First-principles data

* Ti on Ga's site with added H near the interface of amorphous Al2O3 on amorphous InGaZnO4, 2.2 Å into the amorphous InGaZnO4 from interface 1: r²SCAN (remark: one site in one model; includes a wider rearrangement of the stack; not checked against measurements) E_b (positive if bound) vs. interstitial H 4.7 Å into amorphous InGaZnO4, E_F at the valence band maximum of amorphous InGaZnO4 -0.32 eV, binding energy (positive if bound) relative to interstitial H 4.7 Å into the amorphous InGaZnO4, Fermi level at mid-gap of amorphous InGaZnO4 -0.32 eV, binding energy of H relative to interstitial H at 4.7 Å into the amorphous InGaZnO4, positive for bound, E_F at the a-InGaZnO4 CBM -0.32 eV